Simulation summary

* C₄H₈N₁₀O₈ (P1̄), P = 1.5 GPa: DFT (LDA) electron effective mass m* 3.48 m_e
* Zr2WTe6 (C2/m): rev-vdW-DF2 volume per atom 27.9 A^3/atom
* Rb₃OsSe₄ (I4/mmm): DFT (r2SCAN) net magnetization 0.21 Bohr magnetons per atom
* C₅H₁₀N₂Te₂ (C2/c), P = 4 GPa: r2SCAN+D3(BJ) lattice parameter a 9.960 Å, b 9.123 Å, c 7.480 Å, D_calc 3.454 g cm⁻³, ⟨d_NN⟩ 1.239 Å, shortest bond length from Te to its first coordination sphere 2.210 Å